DFT-r2SCAN gives Al9Si2O19B (Cm) an electron effective mass m_n* (density of states) of 0.46 m₀, an electron effective density of states (Nc) at 300 K of 7.8e+18 per cm³, an E_CB2 − E_CB1 of 1.97 eV, a m_h* of 10 m₀, a hole DOS mass m_dh of 10 m₀ and a N_V (300 K) of 8.3e+20 per cm³.

r²SCAN+rVV10 predicts that K2Li2NpSe4 (potassium lithium neptunium selenide) (C2/m) has an electron effective mass m_n* (density of states) of 11 m₀, an electron effective density of states (Nc) at 300 K of 9.1e+20 per cm³, an energy distance to the next-lowest conduction band with the same spin orientation of 0.01 eV, a m_h* of 1.9 m₀, a hole DOS mass m_dh of 2.0 m₀ and a N_V (300 K) of 7.2e+19 per cm³.

DFT-r2SCAN gives Ra2Al2O5 (radium aluminum oxide) (Ima2) an electron effective mass m_n* (density of states) of 0.36 m₀, an electron effective density of states (Nc) at 300 K of 5.5e+18 per cm³, an E_CB2 − E_CB1 of 1.67 eV, a m_h* of 3.1 m₀, a hole DOS mass m_dh of 9.5 m₀ and a N_V (300 K) of 7.3e+20 per cm³.

DFT-r2SCAN gives TiTcCoGe (titanium technetium cobalt germanide) (F-43m) an electron effective mass m_n* (density of states) of 4.8 m₀, an electron effective density of states (Nc) at 300 K of 2.6e+20 per cm³, an E_CB2 − E_CB1 of 0.00 eV, a m_h* of 0.24 m₀, a hole DOS mass m_dh of 0.56 m₀ and a N_V (300 K) of 1.1e+19 per cm³.

DFT-r2SCAN gives Y2CN3I (Cmmm) an electron effective mass m_n* (density of states) of 0.72 m₀, an electron effective density of states (Nc) at 300 K of 1.5e+19 per cm³, an E_CB2 − E_CB1 of 1.13 eV, a m_h* of 1.5 m₀, a hole DOS mass m_dh of 1.8 m₀ and a N_V (300 K) of 6.3e+19 per cm³.

r²SCAN+U gives MnMgAs2O7 (P2_1/c) an electron effective mass m_n* (density of states) of 0.42 m₀, an electron effective density of states (Nc) at 300 K of 6.7e+18 per cm³, an energy distance to the next-lowest conduction band with the same spin orientation of 1.45 eV, a m_h* of 26 m₀, a hole DOS mass m_dh of 13 m₀ and a N_V (300 K) of 1.2e+21 per cm³.

r²SCAN+rVV10 gives HgInGaSe4 (mercury indium gallium selenide) (I-4) an electron effective mass m_n* (density of states) of 0.13 m₀, an electron effective density of states (Nc) at 300 K of 1.2e+18 per cm³, an E_CB2 − E_CB1 of 1.41 eV, a m_h* of 0.72 m₀, a hole DOS mass m_dh of 1.7 m₀ and a N_V (300 K) of 5.4e+19 per cm³.

r²SCAN+rVV10 gives Rb2Ag2SnCl6 (rubidium silver tin chloride) (C2/m) an electron effective mass m_n* (density of states) of 0.74 m₀, an electron effective density of states (Nc) at 300 K of 1.6e+19 per cm³, an E_CB2 − E_CB1 of 0.83 eV, a m_h* of 1.0 m₀, a hole DOS mass m_dh of 1.8 m₀ and a N_V (300 K) of 6e+19 per cm³.

r²SCAN+rVV10 predicts that Fr2NaLaBr6 (Fm-3m) has an electron effective mass m_n* (density of states) of 24 m₀, an electron effective density of states (Nc) at 300 K of 3e+21 per cm³, an E_CB2 − E_CB1 of 0.06 eV, a m_h* of 2.0 m₀, a hole DOS mass m_dh of 7.8 m₀ and a N_V (300 K) of 5.4e+20 per cm³.

DFT-r2SCAN gives HgRh2Se4 (Fd-3m) an electron effective mass m_n* (density of states) of 0.95 m₀, an electron effective density of states (Nc) at 300 K of 2.3e+19 per cm³, an E_CB2 − E_CB1 of 0.30 eV, a m_h* of 2.0 m₀, a hole DOS mass m_dh of 10 m₀ and a N_V (300 K) of 8.2e+20 per cm³.

DFT-r2SCAN gives Ag2HgF4 (silver mercury fluoride) (Imma) an electron effective mass m_n* (density of states) of 0.44 m₀, an electron effective density of states (Nc) at 300 K of 7.4e+18 per cm³, an E_CB2 − E_CB1 of 3.43 eV, a m_h* of 5.6 m₀, a hole DOS mass m_dh of 9.3 m₀ and a N_V (300 K) of 7.1e+20 per cm³.

r²SCAN+rVV10 gives FrNi2Se3 (R-3m) an electron effective mass m_n* (density of states) of 0.97 m₀, an electron effective density of states (Nc) at 300 K of 2.4e+19 per cm³, an E_CB2 − E_CB1 of 0.50 eV, a m_h* of 3.3 m₀, a hole DOS mass m_dh of 10 m₀ and a N_V (300 K) of 8.5e+20 per cm³.

r²SCAN+U predicts that KFe(SO5)(SO4) (P21/m) has an electron effective mass m_n* (density of states) of 14 m₀, an electron effective density of states (Nc) at 300 K of 1.3e+21 per cm³, an energy distance to the next-lowest conduction band with the same spin orientation of 0.00 eV, a m_h* of 9.3 m₀, a hole DOS mass m_dh of 9.5 m₀ and a N_V (300 K) of 7.3e+20 per cm³.

DFT-r2SCAN gives SrCaZr2O6 (Cmmm) an electron effective mass m_n* (density of states) of 1.0 m₀, an electron effective density of states (Nc) at 300 K of 2.5e+19 per cm³, an E_CB2 − E_CB1 of 0.00 eV, a m_h* of 1.6 m₀, a hole DOS mass m_dh of 2.4 m₀ and a N_V (300 K) of 9.3e+19 per cm³.

DFT-r2SCAN gives SrZrN2 (strontium zirconium nitride) (P4/nmm) an electron effective mass m_n* (density of states) of 1.1 m₀, an electron effective density of states (Nc) at 300 K of 2.9e+19 per cm³, an E_CB2 − E_CB1 of 0.89 eV, a m_h* of 0.69 m₀, a hole DOS mass m_dh of 1.8 m₀ and a N_V (300 K) of 6.2e+19 per cm³.

DFT-r2SCAN gives CuTcF7 (copper technetium fluoride) (C2/c) an electron effective mass m_n* (density of states) of 21 m₀, an electron effective density of states (Nc) at 300 K of 2.4e+21 per cm³, an energy distance to the next-lowest conduction band with the same spin orientation of 0.78 eV, a m_h* of 6.5 m₀, a hole DOS mass m_dh of 8.5 m₀ and a N_V (300 K) of 6.3e+20 per cm³.

DFT-r2SCAN gives KLiTiF6 (potassium lithium titanium fluoride) (P312) an electron effective mass m_n* (density of states) of 37 m₀, an electron effective density of states (Nc) at 300 K of 5.6e+21 per cm³, an E_CB2 − E_CB1 of 0.02 eV, a m_h* of 38 m₀, a hole DOS mass m_dh of 42 m₀ and a N_V (300 K) of 6.8e+21 per cm³.

DFT-r2SCAN gives neptunium tetrafluoride (C2/c) an electron effective mass m_n* (density of states) of 17 m₀, an electron effective density of states (Nc) at 300 K of 1.7e+21 per cm³, an energy distance to the next-lowest conduction band with the same spin orientation of 0.00 eV, a hole DOS mass m_dh of 20 m₀, a N_V (300 K) of 2.3e+21 per cm³ and a spacing between the uppermost valence band and the next one of like spin of 0.02 eV.

r²SCAN+rVV10 gives TlPb2PuBr8 (P2/m) an electron effective mass m_n* (density of states) of 7.9 m₀, an electron effective density of states (Nc) at 300 K of 5.5e+20 per cm³, an energy distance to the next-lowest conduction band with the same spin orientation of 0.00 eV, an energy distance to the bottom of the conduction band of opposite spin of 1.32 eV, a hole DOS mass m_dh of 13 m₀ and a N_V (300 K) of 1.2e+21 per cm³.

r²SCAN+rVV10 gives C7H7ClN2 (Cc) an electron effective mass m_n* (density of states) of 2.9 m₀, an electron effective density of states (Nc) at 300 K of 1.3e+20 per cm³, an E_CB2 − E_CB1 of 0.54 eV, a m_h* of 6.2 m₀, a hole DOS mass m_dh of 6.7 m₀ and a N_V (300 K) of 4.4e+20 per cm³.

DFT-r2SCAN gives K2Li2ZrSe4 (potassium lithium zirconium selenide) (C2/m) an electron effective mass m_n* (density of states) of 1.4 m₀, an electron effective density of states (Nc) at 300 K of 4.3e+19 per cm³, an E_CB2 − E_CB1 of 1.13 eV, a m_h* of 0.76 m₀, a hole DOS mass m_dh of 1.9 m₀ and a N_V (300 K) of 6.7e+19 per cm³.

r²SCAN+rVV10 gives C6H9N3O5S (Cc) an electron effective mass m_n* (density of states) of 9.2 m₀, an electron effective density of states (Nc) at 300 K of 7e+20 per cm³, an E_CB2 − E_CB1 of 0.00 eV, a m_h* of 43 m₀, a hole DOS mass m_dh of 18 m₀ and a N_V (300 K) of 2e+21 per cm³.

DFT-r2SCAN predicts that Ba3IrO6 (barium iridium oxide) (Fm-3m) has an electron effective mass m_n* (density of states) of 1.3 m₀, an electron effective density of states (Nc) at 300 K of 3.9e+19 per cm³, an energy distance to the next-lowest conduction band with the same spin orientation of 0.45 eV, a m_h* of 2.9 m₀, a hole DOS mass m_dh of 3.5 m₀ and a N_V (300 K) of 1.6e+20 per cm³.

r²SCAN+U predicts that MnGe(SO4)3 (R3c) has an electron effective mass m_n* (density of states) of 0.47 m₀, an electron effective density of states (Nc) at 300 K of 8.2e+18 per cm³, an energy distance to the next-lowest conduction band with the same spin orientation of 2.76 eV, a hole DOS mass m_dh of 29 m₀, a N_V (300 K) of 3.9e+21 per cm³ and a spacing between the uppermost valence band and the next one of like spin of 0.00 eV.